DFT-HSE06 predicts that the (100) surface plane of AlHf₄P in I422 (film thickness 13.1 Å) (remark: doubtful: it includes the strain energy of another functional's geometry) has a surface formation energy of 2.52 J m⁻².

HISS predicts that the (0001) surface plane of Ta₃Te₄ in P6₃/m (film thickness 3.6 Å) has a theoretical VBM–CBM gap of 0.00 eV.

PBEsol+D3 predicts that In(Mg) in CuLaMgP₂ in P3m1 (1 of 6 replaced) has a theoretical E_LUMO − E_HOMO of 0.000 eV.

SOGGA gives the (110) surface plane of Ni₂PtCo₃Fe₄ in P4mm (film thickness 8.0 Å) (remark: doubtful: it includes the strain energy of another functional's geometry) a surface formation energy of 2.50 J m⁻².